Relaxed structures from a DFT study of interstitial Li at the As core of the Lomer edge dislocation in GaAs (F-43m)

They can include metastable forms and reference structures, such as a clean host or a free molecule. Learned potentials proposed many of the starting structures, and made any amorphous part.

The defect in the dipole's cell (As280Ga280Li, charge +1), relaxed in r2SCAN:
561
Lattice="19.9079 -20.1493 -2.0116 19.9108 20.1493 1.9971 0 0 16.0337" pbc="T T T"
Ga 19.948 -18.006 -0.008
As 22.042 -16.567 -0.009
As 18.072 -16.514 -0.008
Ga 20.435 -12.256 -0.008
Ga 24.431 -12.291 -0.01
Ga 16.541 -12.144 -0.007
Ga 12.629 -11.978 -0.006
As 26.513 -10.891 -0.011
As 18.529 -10.757 -0.007
As 22.452 -10.819 -0.01
As 10.615 -10.673 -0.005
As 14.636 -10.679 -0.006
Ga 8.631 -6.675 -0.004
Ga 12.592 -6.676 -0.006
Ga 16.484 -6.569 -0.007
Ga 20.302 -6.518 -0.009
Ga 24.378 -6.521 -0.011
Ga 28.535 -6.418 -0.012
Ga 32.599 -6.388 -0.012
As 10.612 -5.36 -0.005
As 6.727 -5.223 -0.004
As 14.497 -5.223 -0.006
As 22.266 -5.055 -0.009
As 18.338 -5.032 -0.008
As 26.386 -4.992 -0.011
As 34.7 -4.977 -0.013
As 30.544 -4.852 -0.012
Li 24.249 -3.558 -0.01
Ga 9.396 -1.238 -0.005
Ga 11.829 -1.238 -0.004
Ga 5.551 -0.824 -0.002
Ga 15.669 -0.822 -0.007
Ga 1.54 -0.744 -0.001
Ga 19.676 -0.735 -0.008
Ga 37.325 -0.7 -0.014
Ga 23.711 -0.643 -0.01
Ga 27.825 -0.614 -0.011
Ga 33.236 -0.619 -0.013
As 19.554 -19.406 1.997
Ga 18.289 -15.098 1.996
Ga 22.256 -15.145 1.996
As 20.327 -13.676 1.996
As 24.346 -13.74 1.995
As 16.475 -13.52 1.998
Ga 18.52 -9.368 1.999
Ga 22.45 -9.378 1.994
Ga 26.506 -9.407 1.994
Ga 10.613 -9.331 2
Ga 14.622 -9.335 1.998
As 8.606 -8.016 2.001
As 12.622 -8.016 1.999
As 16.574 -7.934 1.999
As 20.466 -7.907 2.005
As 24.465 -7.941 2.006
As 28.518 -7.884 2.003
Ga 10.613 -4.029 2
Ga 6.844 -3.864 2
Ga 14.38 -3.865 2
Ga 18.147 -3.625 2.003
Ga 22.095 -3.587 2.027
Ga 26.291 -3.523 2.041
Ga 34.84 -3.524 1.993
Ga 30.556 -3.364 1.999
As 8.79 -2.511 2
As 12.437 -2.511 2
As 5.12 -2.214 2.002
As 16.103 -2.212 1.998
As 20.031 -2.14 1.999
As 24.058 -2.089 2.031
As 36.995 -2.119 1.99
As 28.251 -2.008 1.997
As 32.837 -2.024 1.992
Ga 8.18 1.907 2.001
Ga 13.047 1.91 1.998
Ga 4.052 2.096 2.003
Ga 17.175 2.101 1.998
Ga 21.186 2.161 1.998
Ga 25.126 2.217 1.998
Ga 35.922 2.205 1.99
Ga 28.793 2.685 1.994
Ga 32.259 2.682 1.993
As 10.616 3.105 2
As 6.239 3.466 2.001
As 14.991 3.467 1.998
As 19.092 3.587 1.998
As 23.066 3.643 1.997
As 26.771 3.936 1.994
As 34.282 3.932 1.991
As 30.527 4.279 1.992
Ga 8.606 7.71 2
Ga 12.64 7.713 1.999
Ga 16.714 7.865 1.998
Ga 20.704 7.902 1.997
Ga 24.597 8.011 1.995
Ga 28.511 8.173 1.993
As 10.621 9.238 2
As 14.634 9.262 1.999
As 18.69 9.336 1.998
As 22.611 9.397 1.995
As 26.504 9.472 1.994
Ga 24.645 13.586 1.994
Ga 16.772 13.677 1.999
Ga 20.777 13.673 1.997
As 18.826 15.121 1.997
As 22.787 15.112 1.996
Ga 19.949 -18.005 4.001
As 22.042 -16.567 4
As 18.072 -16.514 4.001
Ga 20.436 -12.254 4.001
Ga 24.431 -12.288 3.999
Ga 16.541 -12.144 4.002
Ga 12.629 -11.978 4.003
As 26.513 -10.888 4
As 18.529 -10.757 4.003
As 22.451 -10.816 4.001
As 10.615 -10.673 4.004
As 14.636 -10.679 4.002
Ga 8.632 -6.675 4.005
Ga 12.594 -6.675 4.003
Ga 16.49 -6.567 4.003
Ga 20.356 -6.476 4.005
Ga 24.376 -6.472 4.004
Ga 28.488 -6.383 4.005
Ga 32.594 -6.384 3.998
As 10.613 -5.361 4.004
As 6.727 -5.223 4.005
As 14.5 -5.224 4.004
As 18.348 -5.037 4.004
As 22.314 -5.031 4.009
As 26.365 -4.988 4.018
As 34.699 -4.978 3.997
As 30.537 -4.856 4
Ga 9.395 -1.238 4.004
Ga 11.829 -1.238 4.005
Ga 5.551 -0.824 4.006
Ga 15.669 -0.821 4.003
Ga 1.54 -0.744 4.007
Ga 19.676 -0.738 4.009
Ga 37.325 -0.7 3.995
Ga 27.825 -0.614 4.007
Ga 33.236 -0.619 3.998
As 7.747 0.529 4.006
As 13.477 0.53 4.003
As 3.676 0.694 4.008
As 17.546 0.697 4.002
As 21.567 0.754 4.003
As 25.624 0.824 3.999
As 35.43 0.816 3.994
As 29.283 1.349 3.999
As 31.771 1.344 3.997
Ga 10.619 4.629 4.004
Ga 6.402 4.907 4.006
Ga 14.832 4.909 4.003
Ga 18.883 5.012 4.002
Ga 22.85 5.06 4.002
Ga 26.68 5.311 3.999
Ga 34.371 5.305 3.996
Ga 30.526 5.579 3.997
As 8.583 6.21 4.005
As 12.653 6.211 4.004
As 16.795 6.412 4.002
As 20.813 6.478 4.001
As 24.665 6.633 3.999
As 28.517 6.839 3.998
As 32.536 6.837 3.996
Ga 10.631 10.737 4.005
Ga 14.65 10.751 4.003
Ga 18.692 10.781 4.002
Ga 22.613 10.79 3.999
Ga 26.515 10.817 3.998
As 16.682 12.218 4.003
As 20.672 12.25 4.001
As 24.564 12.217 3.999
As 12.637 12.269 4.005
Ga 22.983 16.523 4
Ga 19.015 16.552 4.002
As 21.094 18.001 4
Ga 23.709 -0.653 4.054
As 19.554 -19.406 6.005
Ga 18.289 -15.098 6.005
Ga 22.256 -15.144 6.004
As 20.327 -13.675 6.005
As 24.345 -13.739 6.003
As 16.475 -13.52 6.007
Ga 18.525 -9.363 6.006
Ga 22.451 -9.369 6.004
Ga 26.503 -9.396 6.003
Ga 10.614 -9.331 6.008
Ga 14.623 -9.334 6.006
As 8.606 -8.016 6.009
As 12.622 -8.016 6.007
As 16.575 -7.934 6.007
As 20.467 -7.901 6.006
As 24.463 -7.931 6.005
As 28.517 -7.879 6.005
Ga 10.613 -4.029 6.008
Ga 6.844 -3.864 6.009
Ga 14.381 -3.864 6.008
Ga 18.15 -3.624 6.008
Ga 22.118 -3.592 6.01
Ga 26.229 -3.511 6.01
Ga 34.837 -3.522 6.001
Ga 30.541 -3.36 6.004
As 8.789 -2.511 6.008
As 12.437 -2.512 6.008
As 5.12 -2.215 6.011
As 16.104 -2.213 6.006
As 20.04 -2.147 6.008
As 24.053 -2.121 6.011
As 36.994 -2.119 5.999
As 28.229 -2.021 6.005
As 32.833 -2.024 6.001
Ga 8.18 1.907 6.01
Ga 13.046 1.91 6.007
Ga 4.052 2.096 6.012
Ga 17.174 2.101 6.006
Ga 21.185 2.158 6.011
Ga 25.127 2.215 6.007
Ga 35.923 2.205 5.998
Ga 28.793 2.686 6.004
Ga 32.259 2.682 6.001
As 10.616 3.105 6.008
As 6.239 3.466 6.01
As 14.99 3.467 6.007
As 19.092 3.587 6.006
As 23.066 3.641 6.005
As 26.771 3.936 6.002
As 34.282 3.932 6
As 30.527 4.28 6.001
Ga 8.604 7.713 6.01
Ga 12.638 7.714 6.008
Ga 16.713 7.865 6.007
Ga 20.704 7.902 6.005
Ga 24.597 8.011 6.003
Ga 28.511 8.173 6.002
As 10.62 9.239 6.01
As 14.633 9.263 6.008
As 18.69 9.336 6.006
As 22.611 9.397 6.003
As 26.504 9.472 6.003
Ga 24.645 13.586 6.003
Ga 16.771 13.678 6.007
Ga 20.777 13.673 6.005
As 18.826 15.121 6.006
As 22.787 15.112 6.004
Ga 19.949 -18.005 8.009
As 22.043 -16.567 8.008
As 18.072 -16.514 8.009
Ga 20.437 -12.252 8.009
Ga 24.431 -12.286 8.007
Ga 16.542 -12.143 8.01
Ga 12.629 -11.978 8.011
As 26.512 -10.885 8.006
As 18.53 -10.756 8.01
As 22.452 -10.813 8.007
As 10.615 -10.673 8.012
As 14.637 -10.679 8.011
Ga 8.632 -6.674 8.013
Ga 12.594 -6.675 8.011
Ga 16.492 -6.566 8.01
Ga 20.36 -6.476 8.008
Ga 24.376 -6.466 8.007
Ga 28.476 -6.377 8.006
Ga 32.59 -6.381 8.005
As 10.613 -5.361 8.012
As 6.727 -5.223 8.013
As 14.5 -5.224 8.011
As 18.349 -5.038 8.009
As 22.313 -5.029 8.008
As 26.357 -4.975 8.006
As 34.698 -4.977 8.004
As 30.531 -4.856 8.005
Ga 9.396 -1.238 8.012
Ga 11.829 -1.238 8.012
Ga 5.551 -0.824 8.015
Ga 15.67 -0.82 8.01
Ga 1.54 -0.744 8.016
Ga 19.681 -0.736 8.009
Ga 23.72 -0.687 8.007
Ga 37.325 -0.699 8.003
Ga 27.819 -0.614 8.006
Ga 33.236 -0.619 8.004
As 7.747 0.529 8.014
As 13.477 0.53 8.011
As 3.676 0.694 8.016
As 17.548 0.696 8.009
As 21.579 0.748 8.008
As 25.62 0.82 8.008
As 35.43 0.817 8.002
As 29.283 1.347 8.006
As 31.77 1.343 8.005
Ga 10.618 4.63 8.013
Ga 6.402 4.908 8.014
Ga 14.831 4.91 8.011
Ga 18.882 5.013 8.009
Ga 22.85 5.059 8.008
Ga 26.679 5.31 8.006
Ga 34.371 5.305 8.004
Ga 30.526 5.58 8.005
As 8.582 6.211 8.014
As 12.652 6.211 8.012
As 16.794 6.412 8.011
As 20.812 6.478 8.009
As 24.665 6.633 8.007
As 28.517 6.838 8.006
As 32.536 6.838 8.004
Ga 10.625 10.743 8.014
Ga 14.648 10.752 8.012
Ga 18.691 10.782 8.01
Ga 22.613 10.791 8.008
Ga 26.515 10.818 8.007
As 16.681 12.219 8.011
As 20.672 12.25 8.009
As 24.564 12.217 8.007
As 12.635 12.27 8.013
Ga 22.982 16.523 8.009
Ga 19.015 16.552 8.01
As 21.094 18 8.009
As 19.554 -19.406 10.013
Ga 18.289 -15.098 10.013
Ga 22.256 -15.144 10.012
As 20.327 -13.675 10.012
As 24.345 -13.739 10.011
As 16.475 -13.52 10.014
Ga 18.525 -9.363 10.013
Ga 22.451 -9.368 10.011
Ga 26.503 -9.396 10.01
Ga 10.614 -9.331 10.016
Ga 14.623 -9.334 10.014
As 8.606 -8.016 10.017
As 12.622 -8.016 10.015
As 16.575 -7.934 10.014
As 20.467 -7.901 10.011
As 24.463 -7.93 10.009
As 28.517 -7.879 10.006
Ga 10.613 -4.029 10.016
Ga 6.844 -3.864 10.017
Ga 14.381 -3.864 10.015
Ga 18.15 -3.623 10.01
Ga 22.118 -3.592 10.005
Ga 26.229 -3.512 10.003
Ga 34.837 -3.522 10.008
Ga 30.541 -3.36 10.007
As 8.789 -2.511 10.016
As 12.437 -2.512 10.017
As 5.12 -2.215 10.019
As 16.104 -2.213 10.013
As 20.04 -2.147 10.01
As 24.053 -2.121 10.004
As 36.994 -2.119 10.007
As 28.229 -2.021 10.007
As 32.833 -2.024 10.008
Ga 8.18 1.908 10.018
Ga 13.046 1.91 10.014
Ga 4.052 2.096 10.02
Ga 17.174 2.101 10.011
Ga 21.185 2.158 10.005
Ga 25.127 2.215 10.008
Ga 35.923 2.206 10.006
Ga 28.793 2.686 10.008
Ga 32.259 2.682 10.008
As 10.616 3.105 10.017
As 6.239 3.467 10.018
As 14.99 3.467 10.015
As 19.092 3.587 10.013
As 23.066 3.641 10.012
As 26.771 3.936 10.01
As 34.282 3.932 10.008
As 30.527 4.28 10.009
Ga 8.603 7.715 10.017
Ga 12.638 7.715 10.016
Ga 16.713 7.866 10.015
Ga 20.704 7.902 10.013
Ga 24.597 8.011 10.011
Ga 28.511 8.173 10.01
As 10.62 9.239 10.017
As 14.633 9.263 10.015
As 18.69 9.336 10.014
As 22.611 9.397 10.012
As 26.504 9.472 10.011
Ga 24.645 13.586 10.011
Ga 16.77 13.679 10.015
Ga 20.776 13.673 10.014
As 18.826 15.121 10.014
As 22.787 15.112 10.013
Ga 19.948 -18.006 12.017
As 22.042 -16.567 12.016
As 18.072 -16.514 12.017
Ga 20.436 -12.254 12.016
Ga 24.431 -12.288 12.015
Ga 16.541 -12.144 12.018
Ga 12.629 -11.978 12.02
As 26.513 -10.888 12.012
As 18.529 -10.757 12.016
As 22.451 -10.816 12.013
As 10.615 -10.673 12.021
As 14.636 -10.679 12.019
Ga 8.632 -6.675 12.021
Ga 12.594 -6.675 12.019
Ga 16.49 -6.567 12.017
Ga 20.356 -6.476 12.011
Ga 24.376 -6.471 12.01
Ga 28.488 -6.383 12.006
Ga 32.594 -6.384 12.011
As 10.613 -5.361 12.02
As 6.727 -5.223 12.021
As 14.5 -5.224 12.019
As 18.348 -5.037 12.014
As 22.314 -5.031 12.006
As 26.365 -4.987 11.995
As 34.699 -4.977 12.012
As 30.536 -4.857 12.01
Ga 9.395 -1.238 12.02
Ga 11.829 -1.238 12.02
Ga 5.551 -0.824 12.023
Ga 15.669 -0.821 12.016
Ga 1.54 -0.744 12.024
Ga 19.676 -0.738 12.008
Ga 23.709 -0.653 11.96
Ga 37.325 -0.7 12.011
Ga 27.825 -0.614 12.005
Ga 33.236 -0.619 12.01
As 7.747 0.529 12.022
As 13.477 0.53 12.018
As 3.676 0.694 12.024
As 17.546 0.697 12.016
As 21.567 0.754 12.013
As 25.624 0.825 12.017
As 35.43 0.816 12.01
As 29.283 1.349 12.012
As 31.77 1.343 12.013
Ga 10.618 4.63 12.021
Ga 6.402 4.908 12.022
Ga 14.832 4.909 12.019
Ga 18.883 5.012 12.016
Ga 22.85 5.06 12.015
Ga 26.68 5.311 12.014
Ga 34.371 5.305 12.012
Ga 30.526 5.579 12.013
As 8.582 6.211 12.021
As 12.653 6.211 12.02
As 16.794 6.412 12.019
As 20.813 6.478 12.017
As 24.665 6.633 12.015
As 28.517 6.838 12.014
As 32.536 6.837 12.013
Ga 10.625 10.743 12.019
Ga 14.648 10.752 12.019
Ga 18.691 10.782 12.018
Ga 22.613 10.791 12.016
Ga 26.515 10.817 12.015
As 16.681 12.218 12.019
As 20.672 12.25 12.017
As 24.564 12.217 12.015
As 12.635 12.27 12.019
Ga 22.982 16.523 12.017
Ga 19.015 16.552 12.018
As 21.094 18 12.017
As 19.554 -19.406 14.022
Ga 18.288 -15.098 14.021
Ga 22.256 -15.145 14.02
As 20.327 -13.676 14.02
As 24.346 -13.74 14.019
As 16.475 -13.52 14.023
Ga 18.52 -9.368 14.02
Ga 22.45 -9.379 14.02
Ga 26.506 -9.407 14.018
Ga 10.613 -9.331 14.025
Ga 14.622 -9.334 14.023
As 8.606 -8.016 14.026
As 12.622 -8.016 14.024
As 16.574 -7.934 14.022
As 20.466 -7.907 14.011
As 24.465 -7.941 14.007
As 28.518 -7.885 14.008
Ga 10.613 -4.029 14.025
Ga 6.844 -3.864 14.025
Ga 14.38 -3.864 14.023
Ga 18.147 -3.626 14.014
Ga 22.093 -3.586 13.987
Ga 26.289 -3.521 13.972
Ga 34.84 -3.524 14.016
Ga 30.556 -3.365 14.012
As 8.79 -2.511 14.025
As 12.437 -2.511 14.025
As 5.12 -2.215 14.027
As 16.103 -2.212 14.021
As 20.03 -2.139 14.019
As 24.057 -2.089 13.984
As 36.995 -2.119 14.015
As 28.251 -2.009 14.015
As 32.837 -2.024 14.016
Ga 8.18 1.907 14.026
Ga 13.046 1.91 14.023
Ga 4.052 2.096 14.028
Ga 17.175 2.101 14.02
Ga 21.185 2.161 14.018
Ga 25.126 2.217 14.019
Ga 35.922 2.205 14.014
Ga 28.793 2.685 14.017
Ga 32.259 2.682 14.017
As 10.616 3.105 14.025
As 6.239 3.466 14.026
As 14.991 3.466 14.023
As 19.092 3.587 14.021
As 23.067 3.643 14.02
As 26.771 3.936 14.018
As 34.282 3.932 14.017
As 30.527 4.279 14.018
Ga 8.604 7.713 14.025
Ga 12.639 7.714 14.024
Ga 16.713 7.865 14.023
Ga 20.704 7.902 14.021
Ga 24.597 8.011 14.02
Ga 28.511 8.173 14.019
As 10.62 9.239 14.023
As 14.633 9.263 14.023
As 18.69 9.336 14.023
As 22.611 9.397 14.02
As 26.504 9.472 14.019
Ga 24.645 13.586 14.02
Ga 16.771 13.678 14.023
Ga 20.777 13.673 14.022
As 18.826 15.121 14.022
As 22.787 15.112 14.021
As 7.747 0.529 16.031
As 13.478 0.53 16.027
As 3.676 0.694 16.033
As 17.546 0.697 16.026
As 21.567 0.757 16.025
As 25.629 0.828 16.025
As 35.43 0.816 16.019
As 29.284 1.349 16.022
As 31.771 1.343 16.022
Ga 10.619 4.629 16.029
Ga 6.402 4.907 16.031
Ga 14.832 4.909 16.027
Ga 18.883 5.012 16.026
Ga 22.85 5.06 16.025
Ga 26.68 5.31 16.023
Ga 34.371 5.305 16.021
Ga 30.526 5.579 16.022
As 8.583 6.21 16.029
As 12.653 6.211 16.028
As 16.795 6.412 16.027
As 20.812 6.478 16.026
As 24.665 6.633 16.024
As 28.517 6.838 16.023
As 32.535 6.837 16.021
Ga 10.631 10.737 16.028
Ga 14.651 10.75 16.028
Ga 18.692 10.781 16.027
Ga 22.613 10.79 16.024
Ga 26.515 10.817 16.024
As 16.682 12.218 16.028
As 20.672 12.25 16.026
As 24.564 12.217 16.024
As 12.638 12.269 16.027
Ga 22.983 16.523 16.025
Ga 19.015 16.552 16.027
As 21.094 18 16.025
